First-principles data

Q: What does DD-PBE0 give for wurtzite AlAs (No. 186) (uniaxial strain ∥ [0001]: -3.6%, transverse dimensions constant)?
A: The theoretical bandgap energy is 2.02 eV.
When unstrained AlAs (F-43m) is measured, the band gap is 2.2 eV (298 K).